At the GGA-PBEsol level, Ta2HfAl9 (Fmmm) shows an atomic volume of 16.0 Å^3/atom.
As measured, CaHfO3 (Pnma) has a formation enthalpy of -433 kcal/mol (298 K). According to MACE-MPA-0 (machine-learned potential), CaHfO3 (Cmcm) has a ΔHf of -3.49 eV per atom.
At the GGA-PBEsol level, CaCdCu (P4/nmm) shows a lowest ω_opt(Γ) (< 0 if imaginary) of 87.74 cm-1, a phonon resistivity ρph perpendicular to c at T = 300 K of 7.992 μΩ-cm, a phonon-limited resistivity along the c axis at 300 K of 20.11 μΩ-cm, a λep of 0.267 and an electron mean free path λ (300 K) of 12.76 nm.
According to GGA-PBEsol, K6Au4BrCl (I4/mmm) has a ΔHf of -0.69 eV per atom.
According to DFT-LDA, BeMgSe2 (P-4m2) has a mh* (harmonic average over directions) of 0.438 m0, a Hill shear modulus of 26.59 GPa, a Young's modulus (Voigt–Reuss–Hill average) of 70.19 GPa, a single-crystal elastic constant C11 of 110.3 GPa and a single-crystal elastic constant C12 of 26.24 GPa.
According to r2SCAN meta-GGA, YNiGe (P63/mmc) (remark: doubtful: it relaxed to a cell whose proportions differ from the given one's by over 8%) has a lowest ω_opt(Γ) (< 0 if imaginary) of 82.39 cm-1.
At the r2SCAN meta-GGA level, Ga5Al2P3Sb4 (R3m) (P = 4.5 GPa) (remark: without LO-TO splitting) shows a top zone-centre optical mode of 467 cm-1.
According to HSE06 hybrid DFT, InAl3P2As2 (R3m) (-1% biaxial strain in the (0001) plane) has an atomic volume of 22.6 Å^3/atom.